MoTiN2 (P-6m2)
functional: GGA-PBEsol
energy of formation: -1.16 eV/atom